Computed values

According to r2SCAN shifted to the HSE06 gap, SnNaKF₆ (P312) has a zero-frequency electronic refractive index of 1.35, an electronic dielectric constant of 1.83, a n(589 nm) of 1.36, a Δn (long-wavelength limit) of 0.008, a double refraction for 589 nm light of 0.008 and an Abbe value of 92. At the r2SCAN+rVV10 shifted to the HSE06 gap level, C₁₂H₁₂Cl₂N₂O₃ (P1̄) shows a refractive index for 589 nm light polarised at an angle of 48° to the b-axis of 1.54, an index of refraction at 589 nm along a principal axis tilted 40° from a of 1.81 and an index of refraction at 589 nm for light polarized 20° from the c-axis of 2.46. According to r2SCAN, ordered Zr₀.₅Ti₁.₅Rh₃ (P2₁/m) has a DOS(E_F) of 0.55 per eV per atom. According to r2SCAN+rVV10, Tl₂KAsCl₆ (R3̄) has a formation energy of -1.27 eV atom⁻¹.